DFT results

r²SCAN on r²SCAN+rVV10 geometries gives the reaction Si-O + CH3OH → Si-OCH3 + H-O of one molecule with one Si-O bond in amorphous SiO$_2$ network (3-bond average, typical sites) (remark: the same calculation in r2SCAN+rVV10 missed its lab check on reaction energies; a learned potential made the glass) a reaction energy ΔE referenced to the isolated molecule and the bare glass, negative if favorable of 0.94 eV.
optB88-vdW//rev-vdW-DF2 gives Ta(C$_2$H$_5$)F$_4$* dissociation to TaF$_4$* + C$_2$H$_5$* on Al$_3$Ta(110)-Al (remark: this method puts whole depositions too far uphill) a reaction energy at infinite separation of the adsorbed species of -0.09 eV.